Simulation summary

TaCl<sub>5</sub> on Al-terminated Al<sub>3</sub>Ta(110) with a preadsorbed CH<sub>3</sub>CH(CH<sub>2</sub>)CH<sub>3</sub> density of 3.6 × 10¹⁴ cm⁻² (1.4 nm² of surface per periodic cell) was studied in rev-vdW-DF2 (remark: the layer rearranges into a higher form than its reference, and a lower one may exist), where its shortest adsorbate-surface Ta-Ta bond length equals 2.93 Å, its minimum adsorbate–surface Ta–Al distance equals 3.10 Å, its minimum adsorbate–surface Cl–Al distance equals 2.30 Å and its longest Ta-Cl bond length in the adsorbate equals 2.48 Å.

A Hf atom (bonded to 5 O at 1.90 to 2.12 Å; 2.2 Å from the defect's centre; 5.2 Å into the amorphous HfO2 from the interface) at an O vacancy (charge +2; 3.1 Å into the amorphous HfO2 from the interface) in a stack of a-HfO<sub>2</sub>/1L-MoS<sub>2</sub> heterostructure was studied in HSE06 on HSE06+D3(BJ) geometries (remark: one small model of the interface), where its ground-state intrinsic atomic orbital (IAO) charge on the hafnium atom equals 1.53 e.

An ordered monolayer of the phosphonic acid C11H25O4P (R-PO(OH)2 → RPO3H* + H*, R = 11-hydroxyundecyl, H* on a surface anion) on uncoated rutile-phase SnO<sub>2</sub>(110) was studied in rev-vdW-DF2 (remark: not checked against measurements; sensitive to the slab's thickness; a small difference, which magnifies errors; at one density or more, not every molecule is bonded to the surface; at one density or more, a proton has passed between the heads, so the equation gives their average form), where its energy change per molecule added on taking the packing density from 3.11 to 4.66 per nm² (negative if energy is released) equals -2.2 eV.

Within r2SCAN with a full core hole, an O atom (of a hydroxyl; neighbours Zn at 2.00 Å (which has 4 O), In at 2.26 Å (5 O), In at 2.40 Å (5 O); H at 0.983 Å; 0.98 Å from the defect) at interstitial H (charge +1; as a hydroxyl; nearest metals Zn at 2.6 Å, In at 2.7 Å, In at 3.0 Å, In at 3.0 Å and In at 3.0 Å) in amorphous In-Ga-Zn-O (In:Ga:Zn = 2:1:1) (remark: such values missed their lab check; a learned potential made the glass; includes a lasting rearrangement of the glass) is found to have an O K-edge XAS onset shift vs. the same atom in the defect-free structure of 1.82 eV and a change in oxygen K-edge X-ray absorption centroid energy from that of the same atom without the defect of 1.18 eV.